First-principles data

We ran HSE06 on r2SCAN+rVV10 geometries on an isolated slab with 6 metal-atom layers built from bulk non-polar Pbcn Hf0.5Zr0.5O2 in the (100) orientation (Miller indices referred to a 4.9 × 5.7 × 5.2 Å cell, alternating Hf and Zr planes, under +3% biaxial strain, clean surfaces) (remark: not checked against measurements; the k-mesh can miss a band edge) and found that its ionisation energy (mean of both faces) is 8.52 eV, its electron affinity (mean of both faces) is 2.83 eV and its calculated band gap (counting any surface states) is 5.7 eV.
When Sb-doped wurtzite GaN with Sb on 25% of cation sites (zero stress, single Ga36Sb12N48 SQS, monodomain state) is calculated with PBEsol (remark: the same calculation in r2SCAN+rVV10 missed its lab check; the gap is narrow, which makes responses unsure; functionals disagree widely), the piezoelectric constant d33 is -3.3 pm/V and the piezoelectric constant d33,f of a clamped film (along c) is -1.75 pm/V.
We ran r2SCAN with semicore states on an O atom (bonded to 3 Ga at 1.91 to 2.02 Å) in amorphous Ga2O3 (defect-free, quenched sample 2) (remark: such values missed their lab check; a learned potential made the glass) and found that its quadrupole coupling C_Q of ¹⁷O is 5.50 MHz.
When polar orthorhombic (Pca21) HfO2 with Pr on 12.5% of the cation sites and compensating vacancies on 3.12% of the O sites (stress-free, one quasi-random Hf28Pr4O62 cell) is calculated with HSE06 (remark: not checked against measurements; the polar phase is strongly distorted), the lattice constant a is 5.256 Å, the lattice constant b is 5.108 Å and the lattice constant c is 5.162 Å.
When one impact of a neutral 56 eV Ar atom on graphite cut parallel to the (0001) plane (incident along the normal, aimed at a point 0.1 Å from the highest C atom, on a line that passes 0.10 Å from C at the top and 1.36 Å from C at the top, slab at 0 K) is calculated with r2SCAN molecular dynamics (remark: not checked against measurements; one trajectory, not a mean), the exit angle of the reflected Ar (from the normal) is 6 degrees and the scattering angle of the reflected Ar (from its incident direction) is 174 degrees.
We ran r2SCAN+rVV10//rev-vdW-DF2 on CHCCHCCCHCHO* + O* -> CHCCHCCCHCO* + OH* on Ru (10-11) (remark: not checked against measurements) and found that its reaction energy (each species adsorbed separately) is -0.09 eV.
When interstitial Na in α-quartz SiO2 (P3221) (net spin 1 μB at charge 0 and 0 μB at charge -1, in a metastable form at charge 0) is calculated with HISS (remark: one charge is never the lowest (negative U); this method missed its lab check), the transition level above valence band (0/-1) is 6.25 eV and the transition level below conduction band (0/-1) is 2.72 eV.
We ran PBEsol on wurtzite GaN with Si on 18.8% of the cation sites and compensating vacancies on 6.25% of the cation sites (stress-free, one quasi-random Ga36Si9N48 cell, single domain) (remark: not checked against measurements) and found that its elastic constant C11 is 326 GPa, its elastic constant C12 is 117 GPa, its elastic constant C13 is 85 GPa, its elastic constant C33 is 352 GPa and its elastic constant C44 is 89 GPa.
We ran HSE06 on a vacancy of N next to interstitial H in β-Si3N4 (P63/m) (charge -1, spin 1/2, on the N site with 3 Si at a mean 1.74 Å, about C1 symmetry, nucleus: N with 3 Si at 1.73 to 1.77 Å, 1.77 Å from the atom with the most spin) (remark: this charge is never the stable one) and found that its net p spin on the atom (in its PAW sphere) is 0.030 electrons.
We ran harmonic transition-state theory on r2SCAN+rVV10//rev-vdW-DF2 on RhCl(PF3)2* + Si* -> Rh(PF3)2* + SiCl* on Rh (211) (remark: the same calculation in rev-vdW-DF2 missed its lab check on barriers; the barrier may be far too high, as the path may not begin at the reactant's lowest pose; only an estimate, as no saddle converged; the slab's lower magnetic state isn't used; further bonds break past the saddle) and found that its log10 of the backward rate constant in s⁻¹ (300 °C, per site at unit coverages) is -0.4.
We ran ωB97M(2)//PBE0-D3(BJ) on the gas-phase reaction ZnCpMe → ZnMe + Cp (remark: not checked against measurements) and found that its bond dissociation enthalpy at 298 K is 318.5 kJ/mol.
When the gas-phase dissociative electron attachment e⁻ + AlH2(hmds) → AlH(hmds)⁻ + H (hmds: bis(trimethylsilyl)amido) is calculated with PBE0-D3(BJ)//ωB97X-D3(BJ) (remark: not checked against measurements), the thermochemical threshold energy at 0 K is 2.18 eV.
We ran B2GP-PLYP-D3(BJ)//ωB97X-D3(BJ) on the gas-phase dissociation RuCpH → RuCp + H (remark: not checked against measurements) and found that its bond dissociation energy at 0 K is 3.17 eV.
We ran r²SCAN on a Zn atom (bonded to 5 O; 2.39 Å from the defect) at interstitial H (charge -1; as a hydroxyl; nearest metals Zn at 2.4 Å, Ga at 2.4 Å, Ga at 2.9 Å, Ga at 3.1 Å and Ga at 3.6 Å) in amorphous Ga-Zn mixed oxide with a molar Ga-to-Zn ratio of 5:1 (remark: not checked against measurements; a learned potential made the glass; metals trap two of the electrons, and in HSE06 such forms are almost never as stable as charge +1; includes a lasting rearrangement of the glass; without the cell's charged background, about 0.2 eV higher per unit of positive charge; with the core hole its sign may differ) and found that its initial-state Zn 1s binding-energy shift (relative to its element's mean in the defect-free film) is -0.65 eV and its initial-state Zn 1s binding-energy shift (relative to the same atom without the defect) is -0.20 eV.
We ran DLPNO-CCSD(T)/CBS//B3LYP-D4 plus ωB97M-V/SMD solvation on the aqueous cleavage of the Si-N bond of SiH3-NHSiH3 (a cluster model of hydrogen-rich nitride or polysilazane) by F⁻ (extra explicit waters: 3, etchant: 1 M, mechanism: associative) (remark: this method missed its lab check; no saddle was found, so a constrained structure stands in for it) and found that its Gibbs energy of the third transition state relative to the separated reactants (Si-N breaks, 25 °C) is 77.2 kJ/mol.
When a surface F atom (bonded to Al; 1.0 Å above the adsorbate-free surface's top heavy atom) beside intact adsorbed BF3 on amorphous Al2O3 with 7.2 F atoms/nm² (adsorption density 0.90 nm⁻²) is calculated with HSE06 ΔSCF on r2SCAN+rVV10 geometries (remark: its lab check passed, but had no case like this; one small patch, and a learned potential made the glass; the surface is metastable, as it has a lower form; a bond of the surface opens), the core-level F 1s binding energy (from the vacuum level of the adsorbate-free surface, calibrated to one measured line) is 691.18 eV.
When iridium substituting for hafnium in baddeleyite-type HfO2 (net magnetization 1 μB (q = -4), 0 μB (q = -5), metastable geometry for q = -5) is calculated with HSE06 (remark: one charge is never the lowest (negative U); an unsure charge correction), the mass-weighted displacement ΔQ between the charge states (-4/-5) is 4.46 amu^½ Å and the largest displacement of an atom between the charge states (-4/-5) is 0.26 Å.
We ran r2SCAN-D4//ωB97X-D3(BJ) on the gas-phase dissociative ionization e⁻ + ZnMe(Me-amd) → Zn(Me-amd)⁺ + CH3 + 2 e⁻ (Me-amd: N,N'-dimethylacetamidinato) (remark: not checked against measurements) and found that its thermochemical threshold energy at 0 K is 9.58 eV.
When a surface Ti atom (bonded to 3 O, and to N of the adsorbate; 0.6 Å above the adsorbate-free surface's top heavy atom) beside adsorbed atomic N on O-terminated TiN(111) (1 ML of O on the sites of the next N layer, with H on one third of the O atoms) (adsorption density 1.08 nm⁻²) is calculated with PBEsol ΔSCF on r2SCAN+rVV10 geometries (remark: its lab check passed, but had no case like this; an idealized termination; a bond of the surface opens), the core-level Ti 2p3/2 binding-energy shift (relative to the substrate's own line) is 0.91 eV.
When SiMe2(NMe2)2 adsorbed on a free monolayer of h-BN (molecularly adsorbed at 0.74 per nm²) is calculated with r2SCAN+rVV10 (remark: not checked against measurements), the adsorption energy (negative if bound) is -0.49 eV.
We ran r2SCAN+rVV10 with HSE06 band edges on nickel substituting for indium in AlIn3As4 (P-43m, cubic) (ordered alloy, at the chemical-potential limit that minimizes the defect formation energy, μ_Ni = -0.38 eV and μ_In = -0.47 eV referenced to the elements) (remark: the defect may not keep this charge in a larger cell; not checked against measurements) and found that its formation energy with Fermi level at valence band top (charge +1) is 1.77 eV.
We ran PBEsol on HSE06 geometries on In on Si's site next to Zn on Si's site in diamond cubic Si (Fd-3m) (charge 0, spin 1/2, about Cs symmetry, nucleus: Si with 4 Si at 2.35 to 2.36 Å, 3.79 Å from the atom with the most spin, mean of 2 alike) (remark: the cell is far too small for this state; the isotropic part lacks core polarization) and found that its isotropic ²⁹Si hyperfine coupling a is -3.75 MHz and its axial ²⁹Si hyperfine coupling b (A∥ = a + 2b) is -2.50 MHz.
We ran r²SCAN on sodium diffusion by exchange with a vacancy in TaSi2 (P6222, hexagonal) (replacing silicon, with a silicon-site vacancy as its partner) (remark: not checked against measurements) and found that its solute-vacancy binding energy (positive if they attract) is 0.58 eV.
When the elementary step SiCH2CHCH2* → CH2CHCH2* + Si* on the Ni-terminated (100) surface of δ-Ni2Si (axes b < a < c) is calculated with harmonic transition-state theory on r2SCAN+rVV10//rev-vdW-DF2 (remark: the same calculation in rev-vdW-DF2 missed its lab check on barriers; the surface itself rearranges), the log10 of the backward rate constant in s⁻¹ (300 °C, per site at unit coverages) is 5.6.
We ran RPBE//r2SCAN+rVV10 on the reaction H2S(g) → S(surface) + H2(g) on bare Cu(111) following sulfur adsorption, 4.6 × 10¹⁴ cm⁻² S added (simulation cell with a 0.66 nm² cross-section parallel to the surface) (remark: r2SCAN+rVV10 missed its lab check) and found that its mean reaction energy (from zero up to this coverage) is -0.71 eV.
When the gas-phase ion-pair formation e⁻ + BH(NMe2) → B(NMe2)⁺ + H⁻ + e⁻ is calculated with ωB97M-V//ωB97X-D3(BJ) (remark: not checked against measurements), the thermochemical threshold energy at 0 K is 10.53 eV.
When gaseous TeOBr2 (name: dibromooxotellurium) is calculated with PBE0-D3(BJ)//ωB97X-D3(BJ) (remark: not checked against measurements), the vertical ionization energy is 10.10 eV, the adiabatic ionization energy is 9.86 eV, the vertical electron affinity is 1.28 eV, the adiabatic electron affinity is 2.87 eV and the anion vertical detachment energy is 4.09 eV.
We ran HISS on a peroxide-type STH defect (q = +2) in a-InGaZnO (In/Ga/Zn = 2/3/1) (sites at the valence band top, averaged) (remark: a learned potential made the glass; not checked against measurements, and a related check on crystals missed) and found that its transition level below conduction band (+2/0) is 2.32 eV and its transition level above valence band (+2/0) is 1.32 eV.
When an H atom (neighbours Zn at 1.65 Å (which has 3 O), Zn at 1.77 Å (4 O); nearest O at 2.55 and 2.66 Å) at an O vacancy holding one H (charge -1; as H on metal; the missing O was bonded to 4 Zn; nearest metals Zn at 1.9 Å, Zn at 2.1 Å, Zn at 2.1 Å, Zn at 2.8 Å and Zn at 3.0 Å) in In-Ga-Zn oxide (amorphous, 1:1:4 metal atomic ratio) is calculated with LAK on r2SCAN geometries (remark: such values missed their lab check, which had only other elements; a learned potential made the glass; it may ionize in a larger cell; metals trap two of the electrons, and in HSE06 such forms are almost never as stable as charge +1), the quadrupole coupling C_Q of ²H is 0.053 MHz and the field-gradient asymmetry η is 0.63.
When an In atom (bonded to 5 O at 2.06 to 2.25 Å) in amorphous In-Ga-Zn oxide (In:Ga:Zn = 4:2:3) (defect-free, quenched sample 6) is calculated with HSE06 on r2SCAN geometries (remark: such values missed their lab check, which had only other elements; a learned potential made the glass), the quadrupole coupling C_Q of ¹¹⁵In is 154 MHz.
When Hf0.5Zr0.5O2:(Sc,Ta) in the polar Pca2₁ phase, on 12.5% and 12.5% of cation sites respectively (zero stress, single Hf12Zr12Sc4Ta4O64 SQS, lowest-energy unconstrained switching path found, 32 f.u. reversed) is calculated with HSE06 on r2SCAN+rVV10 geometries (remark: not checked against measurements; the saddle is unconfirmed), the switching barrier is 45.1 meV per formula unit.
When an In atom (with a share of the trapped electrons; neighbours O at 2.01, 2.15, 2.17 and 2.36 Å; nearest metal Ga at 2.63 Å; 1.63 Å from the defect) at an O vacancy holding one H (charge -1; as H on metal; the missing O was bonded to 2 In and 2 Zn; nearest metals Ga at 1.6 Å, In at 1.6 Å, Zn at 2.1 Å, Ga at 3.2 Å and Zn at 3.4 Å) in In-Ga-Zn oxide (amorphous, 3:1:1 metal atomic ratio) is calculated with r²SCAN (remark: not checked against measurements; a learned potential made the glass; it may ionize in a larger cell; metals trap two of the electrons, and in HSE06 such forms are almost never as stable as charge +1; without the cell's charged background, about 0.2 eV higher per unit of positive charge; with the core hole its sign may differ), the initial-state In 1s binding-energy shift (relative to its element's mean in the defect-free film) is -0.33 eV and the initial-state In 1s binding-energy shift (relative to the same atom without the defect) is -0.30 eV.